DFT results

Formula & Space group & System & Theory & Remark & Result \\
\hline
SiFN(CH3)2(ads) → N(CH3)2(ads) + SiF(ads) on hexagonal MoSi2(10-11) (Si termination) & - & - & rev-vdW-DF2 & not checked against measurements & reaction energy for separately adsorbed reactants and products 0.09 eV \\
the reaction Rh(acac)(CO)2* → Rh(CH3C(O)CC(CH3)O)(CO)2* + H* on Al/Rh-terminated RhAl(110) & - & acac: acetylacetonate & rev-vdW-DF2 & further bonds break past the saddle & C-H bond length in the transition state (breaking bond) 1.54 angstrom; magnitude of the imaginary vibrational wavenumber at the saddle point, slab kept rigid 911 1/cm; Q_ads^TS (Bader, net) -1.96 e; ZPE correction to the forward barrier -0.16 eV \\
amorphous In-Ga-Zn oxide (In:Ga:Zn = 3:1:2) & - & In atom (bonded to 6 O; 3.68 Å from the defect) at an O vacancy (charge +2; the missing O was bonded to 1 In, 2 Ga and 1 Zn; nearest metals Zn at 2.0 Å, In at 2.1 Å, Ga at 2.2 Å, Ga at 2.3 Å and In at 3.7 Å) & HSE06 on r2SCAN geometries & such values missed their lab check, which had only other elements; a learned potential made the glass; includes a lasting rearrangement of the glass & ¹¹⁵In NMR quadrupolar coupling parameter C_Q 205 MHz \\
free pair of neutral bromine and yttrium atoms & - & lowest state identified, atoms colliding head-on, vs. initial relative kinetic energy & scalar-relativistic CCSD(T) & not checked against measurements; less sure, as one determinant describes the pair poorly & minimum interatomic separation R_min in a collision at 100 eV 1.154 angstrom \\
free pair of neutral tellurium and iodine atoms & - & putative electronic ground state & scalar-relativistic r2SCAN & - & HOMO level at 0.35 Å separation -2.39 eV; HOMO level at 0.4 Å separation -3.09 eV; HOMO level at 0.45 Å separation -5.64 eV; HOMO level at 0.5 Å separation -6.18 eV; HOMO level at 0.6 Å separation -4.36 eV; HOMO level at 0.7 Å separation -4.44 eV \\
surface reaction HCO_ads → CH_ads + O_ads on single-crystal Ir(111) & - & - & optB88-vdW//rev-vdW-DF2 & the same calculation in rev-vdW-DF2 missed its lab check & forward activation barrier from the adsorbed reactant 1.48 eV \\
Cu & Fm-3m & solute W on the (100) surface, unreconstructed, with the step along [011], on the vicinal (9 -1 1) surface with terraces 11.4 Å wide, one W per 7.6 Å of step & r2SCAN+rVV10 on rescaled PBEsol geometries & not checked against measurements; a single point with large forces left, so relaxing it would change the energy; relaxed with another moment than this method's & energy gain on moving from the preferred terrace site to the preferred step site (positive if more stable at the step) 0.65 eV; step energy change Δβ per unit length (W moved from terrace to step) -86 meV/Å; log₁₀ of the step/terrace Boltzmann population ratio per site at 25 °C (lowest-energy site of each, dilute limit) 11.0; log₁₀ of the step/terrace Boltzmann population ratio per site at 200 °C (lowest-energy site of each, dilute limit) 6.9; log₁₀ of the step/terrace Boltzmann population ratio per site at 400 °C (lowest-energy site of each, dilute limit) 4.9 \\
an O vacancy in amorphous In-Zn oxide (In:Zn = 1:2) & - & - & HISS & a learned potential made the glass; not checked against measurements & σEm,LR over samples, from the deepest site, q = +2 0.18 eV \\